Computed values

1. LaZr2Ga2 (I4/mmm), neutral Ga-on-Zr antisite, 25-atom cell, from the pure elements: r2SCAN+SOC (remark: doubtful: it includes the strain energy of another functional's geometry) E<sub>form</sub> -0.58 eV
2. CaMgIn (P31m), V<sub>Mg</sub><sup>0</sup> defect, 27-site supercell, all Δμ = 0 relative to the elemental phases: HSE (remark: doubtful: it includes the strain energy of another functional's geometry) E<sub>form</sub> 1.43 eV
3. PtCu<sub>8</sub> (I4/mmm), N<sub>i</sub><sup>0</sup> defect, 27-site supercell, all Δμ = 0 relative to the elemental phases: GGA-PBEsol E<sub>form</sub> 2.05 eV
4. Sn<sub>4</sub>PtSe<sub>10</sub> (P-3m1), V<sub>Se</sub><sup>0</sup> defect (site 4 of 5), 45-site supercell, all Δμ = 0 relative to the elemental phases: rVV10 E<sub>form</sub> 1.82 eV
5. CaNb<sub>2</sub>Ir<sub>2</sub> (I4/mmm), V<sub>Ir</sub><sup>0</sup> defect, 25-site supercell, all Δμ = 0 relative to the elemental phases: PET-MAD-S 1.6 (machine-learned potential) E<sub>form</sub> 3.85 eV
6. Mg<sub>3</sub>Au<sub>2</sub>Zn<sub>2</sub> (Cmmm), H<sub>i</sub><sup>0</sup> defect, 28-site supercell, all Δμ = 0 relative to the elemental phases: MS1 (remark: doubtful: it includes the strain energy of another functional's geometry) E<sub>form</sub> 0.61 eV
7. Ba2SrMg (P4mm), neutral Ba vacancy (13-fold site), 32-atom cell, from the pure elements: rVV10 (remark: doubtful: it includes the strain energy of another functional's geometry) E<sub>form</sub> 1.37 eV
8. Hf<sub>3</sub>Ti<sub>2</sub>Se<sub>10</sub> (P-3m1), V<sub>Hf</sub><sup>0</sup> defect (site 1 of 2), 45-site supercell, all Δμ = 0 relative to the elemental phases: optB88-vdW (remark: doubtful: it includes the strain energy of another functional's geometry) E<sub>form</sub> 6.97 eV